Formula; System; Functional; Remark; Thermochemical threshold at 0 K [eV]
the gas-phase dissociative electron attachment e⁻ + Ta(SiCl3)Cl4 → TaCl4 + SiCl3⁻; -; r2SCAN-D4//ωB97X-D3(BJ); not checked against measurements; -0.83
gas-phase dissociative electron attachment e⁻ + GaMe2(iPr) → GaMe2⁻ + iPr; -; ωB97M-V//ωB97X-D3(BJ); not checked against measurements; 1.83
dipolar dissociation (DD) channel e⁻ + C₂F₆ → F⁻ + [C₂F₅]⁺ + e⁻ (gas phase); parent molecule: hexafluoroethane; B2GP-PLYP-D3(BJ)//ωB97X-D3(BJ); not checked against measurements; 11.17
gas-phase ion-pair formation e⁻ + SnMe3(OCH2CF3) → SnMe2(OCH2CF3)⁺ + CH3⁻ + e⁻; -; PBE0-D3(BJ)//ωB97X-D3(BJ); not checked against measurements; 9.49
TaBr(g) + e⁻ → Ta(g) + Br⁻(g); -; ωB97M-V//ωB97X-D3(BJ); "not checked against measurements; a ground state's spin is unsure; an atom's spin-orbit lowering may be too small"; 0.25
dipolar dissociation (DD) channel e⁻ + SiH₂Cl₂ → H⁻ + [SiHCl₂]⁺ + e⁻ (gas phase); -; r2SCAN-D4//ωB97X-D3(BJ); not checked against measurements; 10.92
gas-phase electron-impact dissociative ionization e + Si(SiH₃)Cl₃ → Si(SiH₃)Cl₂⁺ + Cl + 2e; -; CCSD(T)//ωB97X-D3(BJ); not checked against measurements; 11.85
gas-phase ion-pair formation e⁻ + TiCl3(NEtMe) → TiCl2(NEtMe)⁺ (rearranged) + Cl⁻ + e⁻; -; r2SCAN-D4//ωB97X-D3(BJ); not checked against measurements; 7.92
process e⁻ + PO₂(OH) → PO₂⁻ + OH (DEA, gas phase); -; PBE0-D3(BJ)//ωB97X-D3(BJ); not checked against measurements; 1.19
gas-phase dissociative electron attachment e⁻ + HfCpH → HfCp + H⁻; -; ωB97M-V//ωB97X-D3(BJ); "not checked against measurements; a ground state's spin is unsure; spin-contaminated; a structure keeps a stray imaginary mode"; 2.34
gas-phase NH₂⁺ formation via e⁻ + Ru(NH₂)₃ → Ru(NH₂)₂ + NH₂⁺ + 2e⁻; -; B2GP-PLYP-D3(BJ)//ωB97X-D3(BJ); "not checked against measurements; a ground state's spin is unsure"; 14.44
the gas-phase ion-pair formation e⁻ + Zn(dmae)2 → Zn(dmae)⁻ (rearranged) + dmae⁺ (rearranged) + e⁻; dmae: 2-dimethylaminoethoxo; B2GP-PLYP-D3(BJ)//ωB97X-D3(BJ); not checked against measurements; 7.93
the gas-phase dissociative electron attachment e⁻ + GeH3I → GeH3 + I⁻; -; r2SCAN-D4//ωB97X-D3(BJ); not checked against measurements; -0.22
gas-phase dissociative electron attachment e⁻ + InH2(OMe) → InH2 + OCH3⁻; -; r2SCAN-D4//ωB97X-D3(BJ); not checked against measurements; 1.73
process e⁻ + W(CO)₃(N₂) → W(CO)₃⁻ + N₂ (DEA, gas phase); -; r2SCAN-D4//ωB97X-D3(BJ); not checked against measurements; -0.65
gas-phase dissociative electron attachment e⁻ + AlMeCl2 → AlCl2 + CH3⁻; -; PBE0-D3(BJ)//ωB97X-D3(BJ); not checked against measurements; 3.50
gas-phase electron-impact dissociative ionization Se(SH) + e⁻ → Se⁺ + SH + 2e⁻; -; CCSD(T)//ωB97X-D3(BJ); not checked against measurements; 12.19
gas-phase dissociative electron attachment e⁻ + MoO2(Me-amd) → MoO(Me-amd)⁻ + O; Me-amd: N,N'-dimethylacetamidinato; B2GP-PLYP-D3(BJ)//ωB97X-D3(BJ); "not checked against measurements; a ground state's spin is unsure; spin-contaminated"; 6.93
reaction ZrHF₂(g) + e⁻ → ZrF₂(g) + H⁻(g); -; ωB97M-V//ωB97X-D3(BJ); "not checked against measurements; a ground state's spin is unsure"; 2.50
the gas-phase dissociative electron attachment e⁻ + AlHBr2 → AlBr2⁻ + H; -; CCSD(T)//ωB97X-D3(BJ); not checked against measurements; 1.02
gas-phase electron-impact dissociative ionization MoH₂Cl + e⁻ → Cl⁺ + MoH₂ + 2e⁻; -; PBE0-D3(BJ)//ωB97X-D3(BJ); not checked against measurements; 16.88
gas-phase I⁺ formation via e⁻ + AuI → Au + I⁺ + 2e⁻; -; CCSD(T)//ωB97X-D3(BJ); "not checked against measurements; includes a large, rough spin-orbit shift"; 12.56
gas-phase SH⁺ formation via e⁻ + Hf(SH)₃ → Hf(SH)₂ + SH⁺ + 2e⁻; -; r2SCAN-D4//ωB97X-D3(BJ); not checked against measurements; 14.50
gas-phase dissociative electron attachment e⁻ + Mo(MeCp)(NO) → Mo(MeCp)⁻ + NO; -; ωB97M-V//ωB97X-D3(BJ); "not checked against measurements; a ground state's spin is unsure"; 2.28